clean NiAl(110) slab, O atom (bonded to H and C, and to Al of the surface) of intact adsorbed MeOH, surface concentration Γ = 1.08 nm⁻² by RPBE ΔSCF on r2SCAN+rVV10 geometries (remark: not checked against measurements) => core-level O 1s binding-energy shift (relative to O bonded to H and C in gaseous MeOH, after adding the adsorbate-free surface's work function) -0.63 eV
Al(CH3)Cl2 adsorbed on Al/Co-terminated CoAl(110) by optB88-vdW//rev-vdW-DF2 (remark: the same calculation in rev-vdW-DF2 missed its lab check; some starts fell apart, so it may be short-lived) => adsorption energy E_ads (negative = bound) -1.77 eV, E_f (vs. Al(s), CH4(g), HCl(g), H2(g)) -3.55 eV
PF3(ads) on IrSi(011) (b < a < c setting) with outermost Si layer by detailed balance with unit sticking on r2SCAN+rVV10//rev-vdW-DF2 (remark: the same calculation in rev-vdW-DF2 missed its lab check on binding energies) => log10 k_des(200 °C) in s⁻¹ -0.4, log10 k_des(300 °C) in s⁻¹ 2.5, log10 k_des(400 °C) in s⁻¹ 4.5
aqueous [Ta(C2H6O7P2)(OH)3(H2O)], octahedral, singlet, ligand bound by 2 phosphoryl O, protonated at alcohol O and phosphoryl O ×2; ligand, in any protonation state: 1-hydroxyethane-1,1-diphosphonate by B3LYP-D4/C-PCM with no outer waters => highest harmonic vibrational frequency 3843 cm^-1
underdense amorphous InGaZnO4 of density 5.24 g/cm³, O atom (bonded to 1 In, 1 Ga and 1 Zn; 3.03 Å from the defect) at interstitial H (charge -1; as H on metal; nearest metals In at 1.8 Å, Zn at 2.7 Å, Zn at 2.7 Å, Ga at 2.9 Å and Ga at 3.3 Å) by r²SCAN (remark: not checked against measurements; a learned potential made the glass; usually not the lowest form at this charge; without the cell's charged background, about 0.2 eV higher per unit of positive charge; with the core hole its sign may differ) => initial-state O 1s core-level binding energy shift relative to the O average in the defect-free film -0.06 eV, initial-state O 1s core-level binding energy shift relative to the same atom in the defect-free structure -0.07 eV
the gas-phase reaction NiBr → Ni + Br by r2SCAN-D4//PBE0-D3(BJ) (remark: a ground state's spin is unsure) => BDE_298 323.4 kJ/mol
otherwise uncovered silicon (001) surface with 2×1 periodicity, reaction SiH3* → SiH2* + H* (decomposition of an adsorbed fragment; the group's H moves to a surface Si atom that is bonded to its site, and its Si atom bonds to a surface Si atom that is bonded to its site) at neighbouring atoms of two dimers in one row (Si-SiH3 and Si-H), surface cell area 2.36 nm² by RPBE//r2SCAN+rVV10 (remark: not checked against measurements) => E_rxn to the product, at the best site located -0.85 eV
amorphous In-Ga-Zn oxide (In:Ga:Zn = 1:1:4), O atom (bonded to 2 In and 1 Zn; 3.61 Å from the defect) at interstitial H (charge +1; as a hydroxyl; nearest metals Zn at 2.4 Å, Zn at 2.4 Å, Zn at 2.5 Å, Zn at 2.7 Å and Zn at 2.8 Å) by r²SCAN (remark: not checked against measurements; a learned potential made the glass; without the cell's charged background, about 0.2 eV higher per unit of positive charge; with the core hole its sign may differ) => initial-state O 1s core-level binding energy shift relative to the O average in the defect-free film -0.33 eV, initial-state O 1s core-level binding energy shift relative to the same atom in the defect-free structure -0.16 eV
the reaction CH3CHCHC* → CH3CCHC* + H* on Ru(10-11) by optB88-vdW//rev-vdW-DF2 (remark: not checked against measurements) => energy change of the surface reaction, each species adsorbed on its own -0.24 eV
gaseous NMe2, name: dimethylaminyl radical by ωB97X-D3(BJ) => zero-point energy 2.118 eV
solution-phase reaction HCl + In(OH)2(SbH2)(H2O) → InCl(OH)2(H2O) + SbH3 (solvent: water), undissociated species, c = 1 mol/L, pure H2O as implicit solvent only by ωB97M-V/SMD//B3LYP-D4 (remark: checked against only a few measurements) => Gibbs free energy change for the reaction at 25 °C -35.5 kJ/mol, electronic energy change of the reaction -30.0 kJ/mol
cubic IrAl in Pm-3m, interstitial aluminum (Al_i), Al-Al dumbbell on the Al site, approximately along ⟨01-1⟩ by r²SCAN => defect relaxation volume (108-site supercell) 26.8 Å3
bare Mo(110), reaction Si(nPr)(OMe)3 → SiC5H13O2* + CH2O* + H* (in which further bonds part too; Si(nPr)(OMe)3 = trimethoxy(propyl)silane), 1.12 nm² cell by rev-vdW-DF2//r2SCAN+rVV10 (remark: r2SCAN+rVV10 missed its lab check on barriers; the adsorbed molecule has a nearly broken bond) => activation energy Ea referenced to the adsorbed state 0.41 eV
In2O3 in the amorphous state, In atom (bonded to 5 O; 2.86 Å from the defect) at interstitial H (charge +1; as a hydroxyl; nearest metals In at 2.5 Å, In at 2.5 Å, In at 2.6 Å, In at 2.7 Å and In at 2.8 Å) by r²SCAN (remark: such values missed their lab check, which had only other elements; a learned potential made the glass) => quadrupole coupling constant C_Q of ¹¹⁵In -241 MHz, EFG asymmetry parameter η 0.16
tetragonal La7Ni16 in I-42m, r2SCAN lattice parameters and atomic positions by r2SCAN + Boltzmann transport with a constant mean free path (remark: not checked against measurements) => orbital contribution to the transverse MR ratio (3-axis avg., B·λ = 100 T·nm) 4.1 %, orbital contribution to the transverse MR ratio (3-axis avg., B·λ = 1000 T·nm) 100 %, orbital Δρ/ρ (B ∥ I, three-axis average, Bℓ = 100 T nm) 2.1 %, orbital Δρ/ρ (B ∥ I, three-axis average, Bℓ = 1000 T nm) 38 %
amorphous In-Ga-Zn-O (In:Ga:Zn = 2:1:3), Zn atom (bonded to 4 O; 2.51 Å from the defect) at interstitial H (charge -1; as a hydroxyl; nearest metals Zn at 2.5 Å, Zn at 2.6 Å, In at 2.7 Å, In at 2.9 Å and Zn at 2.9 Å) by r²SCAN (remark: such values missed their lab check; a learned potential made the glass; it may ionize in a larger cell; metals trap two of the electrons, and in HSE06 such forms are almost never as stable as charge +1) => C_Q (e²qQ/h) of ⁶⁷Zn 38.2 MHz, EFG asymmetry parameter η 0.69
non-crystalline In-Zn oxide of metal composition In:Zn = 1:3, Zn atom (bonded to 3 O and 1 H; to 4 O without the defect; 1.68 Å from the defect) at an O vacancy holding one H (charge +1; as H on metal; the missing O was bonded to 1 In and 3 Zn; nearest metals Zn at 1.9 Å, Zn at 1.9 Å, Zn at 2.5 Å, In at 2.7 Å and In at 3.3 Å) by r²SCAN (remark: such values missed their lab check; a learned potential made the glass; the structure isn't a minimum in HSE06) => C_Q (e²qQ/h) of ⁶⁷Zn 15.8 MHz, EFG asymmetry parameter η 0.50
yttrium-doped GaN, hexagonal BN-like polymorph with planarity enforced, 8.33% cation-site doping, film constrained in plane to the (0001) net of the wurtzite phase, equibiaxial strain +3%, alloy modeled by one Ga44Y4N48 SQS by HSE06 on r2SCAN+rVV10 geometries (remark: this method missed its lab check) => calculated band gap Eg (counting any defect levels) 2.7 eV
gas-phase dissociative ionization e⁻ + WCp(CO)2 → WCp(CO) + CO⁺ + 2 e⁻ by ωB97M-V//ωB97X-D3(BJ) (remark: not checked against measurements; a ground state's spin is unsure) => thermodynamic threshold (T = 0 K) 16.57 eV
charge-compensated La/Gd co-doped polar orthorhombic HfO2 (Pca2_1) with La on 6.25% and Gd on 6.25% of cation sites and vacancies on 3.12% of O sites, zero stress, one Hf28La2Gd2O62 special quasirandom structure (SQS) by r2SCAN+rVV10 => average Born effective charge of La 4.28 e, average Born effective charge of Hf 5.14 e, average Born effective charge of Gd 4.01 e, average Born effective charge of O -2.59 e
H2SO5 oxidation of the Ge–Ge linkage of GeH2(GeH3)-GeH3 (a molecular model of germanium) in water, concerted oxidation pathway, 3 extra explicit waters, 1 mol L⁻¹ pre-associated etchant by ωB97M-V/SMD//B3LYP-D4 (remark: this method missed its lab check; B3LYP-D4 and ωB97M-V disagree, so the saddle may be misplaced; probably too high, as this functional overestimates saddles with a long O-O bond; ωB97M-V's barriers for Ge and SiGe are far above those from measured etch rates) => gas-phase electronic energy component of the Gibbs free energy of activation at 25 °C 83.8 kJ/mol, ΔΔG‡_solv (continuum model, 25 °C) 12.9 kJ/mol, zero-point energy contribution to the Gibbs free energy of activation at 25 °C -1.1 kJ/mol, thermal enthalpy contribution to ΔG‡ at 25 °C 2.9 kJ/mol, entropic component of the activation free energy (−TΔS, 25 °C) 48.3 kJ/mol
the gas-phase reaction Ti(N(CH3)2)3Cp → Ti(N(CH3)2)2Cp + N(CH3)2 by ωB97M(2)//PBE0-D3(BJ) (remark: not checked against measurements) => molar enthalpy of reaction at 298 K 290.5 kJ/mol
gas-phase reaction Hf(CH3)2Cp2 + Si(NH2)4 → Hf(NHSi(NH2)3)(CH3)Cp2 + CH4, second reactant: a molecular model of an amino group; surface modeled: silicon nitride by PBE0-D3(BJ)//ωB97X-D3(BJ) (remark: not checked against measurements) => enthalpy change from reactants to products at 298 K -114.5 kJ/mol
hydroxyl-terminated α-Al2O3(0001), 15.3 bridging OH per nm², reaction O-H* + RuCp2 → O-Ru(C5H5)* + CpH (first ligand exchange), surface cell area 1.37 nm² by r2SCAN+rVV10 (remark: this method missed its lab check on barriers; a lower path may exist) => Ea (relative to the adsorbed state) 3.49 eV, TS energy vs. separated reactants 2.66 eV, ΔE‡_rev (adsorbed products) 0.14 eV